| compound | symmetry | system | method | largest O–ligand distance in the first coordination shell [angstrom] | volume change [%] |
|---|---|---|---|---|---|
| ordered AgGa₀.₅Al₀.₅O₂ | C2/m | under 15 GPa | DFT-PBEsol | 1.959 | -7.992 |
| HfTiO2S2 | Cmmm | at 4 GPa | DFT-PBEsol | 2.094 | -2.524 |